{"formula": "alpha-TiPt", "xc": "r²SCAN", "nearest neighbours (Ti–Pt) [Å]": 2.74}
{"formula": "Ni2PdS4", "sg": "Fd-3m", "xc": "HSE06", "sizes of the largest moments within atomic spheres (Ni) [μB]": 0.84, "sizes of the largest moments within atomic spheres (Pd) [μB]": 0.55, "sizes of the largest moments within atomic spheres (S) [μB]": 0.16}